r²SCAN+rVV10 run on Sn3AsSe2 in I4/mmm finished: formation energy = -0.30 eV atom⁻¹